Crystal, Space group, Theory, Remark, Energy of mixing from HfTi2Se6 and HfTi2Te6 in the P-31c structure [meV/atom]
HfTi₂Te₄Se₂, No. 15, MS-B86bl, doubtful: it includes the strain energy of another functional's geometry, 5.041